Q: What does r²SCAN+rVV10 give for a free-standing (111) film of 8 cation layers cut from polar orthorhombic (Pca21) HfO2 (polar axis c, with 4 H2O taken up on each face per 45 Å² cell) (remark: this method missed its lab check; includes the effect of the field from its faces' net charge)?
A: The energy of adsorption on the initially bare film, per H$_{2}$O (negative when energetically favoured) is -1.338 eV.

Task: estimate the HSE06 result for a pair made of a vacant oxygen site and a hydrogen interstitial defect in α-quartz germania (P3$_{1}$21, trigonal) (charge 0, spin 1/2, about C1 symmetry, nucleus: O with 1 H at 0.98 Å and 2 Ge at 1.80 to 2.17 Å, 3.75 Å from the atom with the most spin) (remark: this charge is never the stable one).
Answer: N$_{p}$↑ − N$_{p}$↓ in the atom's PAW sphere 0.011 electrons

Task: estimate the r²SCAN+rVV10 result for C$_{2}$H$_{6}$ on a distorted clean cubic TaN(100) surface (coverage 0.65 per nm², intact) (remark: this method missed its lab check; the thin slab distorts; the surface is metastable, as it has a lower form).
Answer: adsorption energy (negative if bound) -0.36 eV

Task: estimate the B2GP-PLYP-D3(BJ)//ωB97X-D3(BJ) result for the dissociation of CrOCl$_{2}$ into CrCl$_{2}$ and O in the gas phase (remark: not checked against measurements; spin-contaminated).
Answer: bond dissociation energy (BDE) at 0 K 4.80 eV

Q: What does r²SCAN give for W substitution for Si at the (112)[1$\bar{1}$0] symmetric tilt GB in C11b-type WSi$_{2}$ (substituting for Si 2.8 Å from the boundary plane, one antisite atom per 0.82 nm²) (remark: not checked against measurements)?
A: The energy change on moving the solute from a substitutional site in bulk WSi$_{2}$ to the segregation site is -1.50 eV.

Q: What does ωB97M-V//ωB97X-D3(BJ) give for electron-impact dissociative attachment of GeHF$_{2}$Cl gas forming GeHFCl and F⁻ (remark: not checked against measurements)?
A: The thermochemical threshold at 0 K is 2.00 eV.

Q: What does RPBE give for Pd$_{2}$In$_{3}$ (P$\bar{3}$m1, trigonal) (remark: not checked against measurements)?
A: The ballistic conductance per unit area across the (0001) plane is 0.393 ×10¹⁵ S/m², the ballistic conductance per unit area across the (10$\bar{1}$0) plane is 0.515 ×10¹⁵ S/m², the ballistic conductance per unit area across the (11$\bar{2}$0) plane is 0.503 ×10¹⁵ S/m², the ballistic conductance per unit area across the (10$\bar{1}$1) plane is 0.494 ×10¹⁵ S/m² and the ⟨G/A⟩ in the ballistic limit, averaged over all plane normals is 0.485 ×10¹⁵ S/m².

Q: What does ωB97M-V/SMD//B3LYP-D4 give for the fourth transition state in the aqueous cleavage of the Si-O bond of Si(OH)2-O in the ring Si(OH)2O(Si(OH)2O)3 (a cluster model of SiO2) by HF with H3O⁺ (3 further explicit waters, etchant at 1 mol/L, its parts already together, associative path; at this point: Si-O breaks)?
A: The Wiberg bond order between the central Si and the leaving O is 0.23, the IAO partial charge of the central Si is 1.96 e and the net atomic charge of the leaving O from IAO population analysis is -0.86 e.

Task: estimate the r²SCAN result for an O atom (bonded to 3 In and 1 Ga; 3.80 Å from the defect) at interstitial H (charge -1; as a hydroxyl; nearest metals Zn at 2.4 Å, Zn at 2.5 Å, In at 2.6 Å, Zn at 3.0 Å and Ga at 3.4 Å) in non-crystalline InGaZnO$_{4}$ (remark: not checked against measurements; a learned potential made the glass; metals trap two of the electrons, and in HSE06 such forms are almost never as stable as charge +1; without the cell's charged background, about 0.2 eV higher per unit of positive charge; with the core hole its sign may differ).
Answer: initial-state ΔBE(O 1s) vs. the O mean in the defect-free film -0.09 eV and O 1s binding energy shift without final-state effects, relative to the same atom in the absence of the defect -0.10 eV

Task: estimate the harmonic transition-state theory on RPBE//rev-vdW-DF2 result for Rh(CH$_{2}$CHCH$_{2}$)$_{3}$* dissociation into Rh(CH$_{2}$CHCH$_{2}$)$_{2}$* and CH$_{2}$CHCH$_{2}$* on H-precovered Rh(111) (5.1 H/nm²) (1.57 nm² cell) (remark: only an estimate, as no saddle converged; may be too fast, as any rise to the separated fragments isn't counted; the reactant is unbound in this method, so this means little).
Answer: log10 of the forward rate constant in s⁻¹ at 200 °C 11.9, log10 of the forward rate constant in s⁻¹ at 300 °C 12.1 and log10 of the forward rate constant in s⁻¹ at 400 °C 12.3

Task: estimate the HSE06 result for interstitial hydrogen near the interface between SiO$_{2}$ and Si(110) (7.7 Å into the Si from interface 1, bonded to 2 Si at charge +1, bonded to 1 Si at charge -1) (remark: one site in one model; this method missed its lab check).
Answer: isotropic hyperfine coupling constant A$_{iso}$ of the 29Si nucleus with the most spin density, charge state 0 -106.7 MHz

Task: estimate the r²SCAN result for Sn on Al's site in wurtzite AlN (P63mc) (net spin 0 μB at charge +1 and 1 μB at charge 0) (remark: one charge is never the lowest (negative U)).
Answer: offset ΔQ of the potential energy curve minima for charge states +1 and 0 2.29 amu^½ Å and maximum displacement of any atom between the q = +1 and q = 0 geometries 0.18 angstrom

Q: What does r²SCAN ΔSCF give for a pair made of nitrogen at the oxygen position and a vacant oxygen site in wurtzite zinc(II) oxide (P6$_{3}$mc, hexagonal) (charge +1, atom: N with 4 Zn at 1.86 to 1.93 Å, part of the defect) (remark: such values missed their lab check)?
A: The ΔE$_{B}$(N 1s) relative to N_O (q = -1) is 1.08 eV, the initial-state component of the N 1s XPS chemical shift, referenced to nitrogen substituting for oxygen in the -1 charge state is 1.13 eV and the final-state contribution to the N 1s core-level shift relative to N on the O site in charge state -1 is -0.05 eV.

Task: estimate the RPBE on rescaled rev-vdW-DF2 geometries result for inward diffusion of C at the Ru/Si-terminated CsCl-type RuSi(110) surface (1.4 C atoms/nm², from its most stable site on the surface to that up to 2.15 Å deep) (remark: not checked against measurements).
Answer: overall ΔE‡ (no ZPE correction) 1.12 eV

Task: estimate the rev-vdW-DF2 result for Mo(110) with adsorbed CH$_{3}$C(O)CHCHCHCHCH.
Answer: net charge of the adsorbed species by Bader analysis -2.10 e, change in work function due to adsorption of one adsorbate per 1.12 nm² -0.66 eV and highest harmonic vibrational frequency of the adsorbate 3050 cm⁻¹

Task: estimate the ωB97M-V//ωB97X-D3(BJ) result for the gas-phase dissociation LaHCl2⁺ → LaHCl + Cl⁺ (remark: not checked against measurements).
Answer: energy of dissociation at 0 K 9.60 eV

Q: What does r²SCAN give for Cr on Mo's site in MoSi2 (I4/mmm)?
A: The ΔV$_{rel}$, 225-site supercell is -4.7 Å^3, the distance from the point-defect atom to the closest silicon atom is 2.56 angstrom and the Bader charge on the Cr point-defect atom is 0.45 e.

Q: What does RPBE on rescaled r²SCAN geometries give for the Mn-H pair (Mn on Al's site and interstitial H) in Al (Fm-3m) (108-site supercell, 4.36 Å apart, sharing 1 host neighbour, H beside 4 Al) (remark: not checked against measurements; takes r2SCAN's k-mesh correction, which is too large for this functional)?
A: The E$_{bind}$ (> 0 attractive, < 0 repulsive) is -0.010 eV.

Q: What does ωB97M-V/C-PCM//B3LYP-D4 give for the aqueous reaction H2O + [SiH(OH)(BH3)(SiH3)]⁻ → [Si(OH)2(BH3)(SiH3)]⁻ + H2 (undissociated molecules at 1 mol/L in pure water, no explicit solvent) (remark: checked against only a few measurements)?
A: The Gibbs free energy change for the reaction at 25 °C is -81.4 kJ/mol.

Q: What does PBEsol + Landauer transport give for P solutes at the symmetric Σ11 (113)[1$\bar{1}$0] tilt boundary in fcc Ir (substituting for Ir, 8.16 solute atoms per nm²) (remark: the same calculation in r2SCAN missed its lab check on pure metals' clean boundaries; the solute changed the boundary's structure; may not be converged)?
A: The segregation-induced change in GB specific resistance is 0.365 fΩ m², the RA product is 0.643 fΩ m², the mean electron reflectance is 56.9 % and the Landauer conductance divided by cross-sectional area is 0.8848 ×10¹⁵ S/m².

Q: What does HSE06 give for a pair made of fluorine at the oxygen position and a hydrogen interstitial defect in alpha-aluminum oxide (charge -1, spin 1/2, about C1 symmetry, nucleus: Al with 1 H at 1.58 Å and 5 O at 1.88 to 2.15 Å, 3.6 Å from the atom with the most spin) (remark: this charge is never the stable one)?
A: The quadrupole coupling constant C$_{Q}$(²⁷Al) is -14.6 MHz, the η$_{EFG}$ is 0.56, the net unpaired spin inside the atomic Voronoi polyhedron is 0.041 electrons, the local s-channel spin population (PAW-sphere projection) is 0.030 electrons, the N$_{p}$↑ − N$_{p}$↓ in the atom's PAW sphere is 0.022 electrons and the integrated d spin density inside the atomic PAW sphere is 0.006 electrons.

Q: What does harmonic transition-state theory on rev-vdW-DF2 give for the reaction CoCl2* + Al* → AlCl* + CoCl* on Co(0001) (remark: this method missed its lab check on barriers; the saddle has no imaginary mode on a rigid slab; the saddle is only one stage's, and another may be higher; DFT didn't follow the whole path)?
A: The log10 of the forward reaction rate per site in s⁻¹ at unit coverages and 200 °C is 12.1, the log10 of the forward reaction rate per site in s⁻¹ at unit coverages and 300 °C is 12.2, the log10 of the forward reaction rate per site in s⁻¹ at unit coverages and 400 °C is 12.3 and the log10(k$_{rev}$/s⁻¹) at 300 °C, per site at unit coverages is 8.0.

Task: estimate the r²SCAN+rVV10 result for tetragonal (P42/nmc) HfO2 with Ti on 6.25% of the cation sites (stress-free, one quasi-random Hf30Ti2O64 cell).
Answer: cell volume normalised by the number of cation sites 33.00 Å^3

Q: What does HSE06 on r²SCAN+rVV10 geometries give for an antiparallel bilayer of HfSe2 in AbC AcB stacking (at +4% biaxial strain, sites lettered from the bottom, anions in capitals) (remark: not checked against measurements)?
A: The difference in mean electrostatic potential at the atomic sites (upper layer minus lower) is 18.2 mV.

Q: What does RPBE//rev-vdW-DF2 give for the reaction CH3CHC* → CH2CHC* + H* on Al-terminated γ-TiAl(110)?
A: The barrier height from the adsorbed reactant to the transition state is 1.24 eV.

Task: estimate the scalar-relativistic r²SCAN result for an isolated pair of neutral Ni and Au atoms (lowest electronic state found, relative to the separate atoms) (remark: not checked against measurements).
Answer: pair potential V(r) at r = 0.8 Å 445.5 eV, pair potential V(r) at r = 0.9 Å 267.3 eV, pair potential V(r) at r = 1 Å 164.9 eV, pair potential V(r) at r = 1.1 Å 103.2 eV, pair potential V(r) at r = 1.2 Å 64.85 eV and pair potential V(r) at r = 1.3 Å 40.52 eV

Task: estimate the B2GP-PLYP-D3(BJ)//ωB97X-D3(BJ) result for the gas-phase ion-pair formation e⁻ + SiCl3(Me-amd) → SiCl2(Me-amd)⁺ + Cl⁻ + e⁻ (Me-amd: N,N'-dimethylacetamidinato) (remark: not checked against measurements).
Answer: thermochemical threshold at 0 K 5.87 eV

Q: What does rev-vdW-DF2 on r²SCAN+rVV10 geometries give for one CH4 molecule in SiO$_{2}$ in a low-density amorphous state (at one cell's bottleneck, in a ring of 9 Si and 9 O atoms, centred 2.6 Å from the nearest atom of the undisturbed glass, closest contact H to O 2.38 Å) (remark: not checked against measurements; the glass is a bond-switching model)?
A: The activation energy of permeability (peak of the lowest-barrier path across the glass, gas-phase reference) is 0.26 eV and the bottleneck energy of the easiest diffusion path through the glass, relative to the most stable site is 0.54 eV.

Q: What does PBE0-D3(BJ)/SMD//B3LYP-D4 give for the aqueous cleavage of the Zr-O bond of ZrF3-OZr(OH)3 (a cluster model of ZrO2) by HCl (3 further explicit waters, etchant at 1 mol/L, its parts already together, a path on which the metal first binds the new group) (remark: this method missed its lab check; the metal has fewer neighbors than in many solids, so may react far more easily than its film; the metal may hold too few waters; ωB97M-V's barriers on metals are below measured ones; forms with a further bridge, which can be much lower, were left out)?
A: The ΔG‡ at 25 °C (maximum rise in G from the reactants or any prior on- or off-path minimum) is 54.4 kJ/mol and the log10 of the pseudo-first-order Eyring rate constant per bond in s⁻¹ at 25 °C and 1 mol/L preassociated etchant is 3.3.

Task: estimate the r²SCAN+rVV10 result for scandium substituted on the hafnium site at the 180° domain wall on (100) in ferroelectric Pca2_1 HfO$_{2}$ (with the tetragonal pattern kept and the polar layers in register, charge -1, defect at (0, 0, 0) of the non-polar parent's cell, one defect per 51 Å² of wall) (remark: not checked against measurements; uncorrected for its images' field, which can attract the wall).
Answer: defect energy offset between the two domains, magnitude 0.002 eV

Q: What does PBE0-D3(BJ)/SMD//B3LYP-D4 with no outer waters give for the aqueous conversion of [Fe(C3H4N2)(H2O)5]²⁺ (octahedral, quintet, ligand bound by 1 ring N, protonated at ring N) to [Fe(C3H4N2)(H2O)4]²⁺ (trigonal bipyramidal, quintet, ligand bound by 1 ring N, protonated at ring N) (balanced by liquid water; ligand, in any protonation state: imidazole) (remark: not checked against measurements)?
A: The ΔG° at 25 °C is 6.8 kJ/mol.

Task: estimate the PBEsol on HSE06 geometries result for a hydrogen interstitial defect in 4H-silicon carbide (4H polytype, charge 0, spin 1/2, about C3v symmetry, nucleus: Si with 4 C at 1.89 to 1.91 Å and 1 H at 1.94 Å, 1.94 Å from the atom with the most spin, mean of 3 alike) (remark: this charge is never the stable one).
Answer: net unpaired spin inside the atomic Voronoi polyhedron 0.020 electrons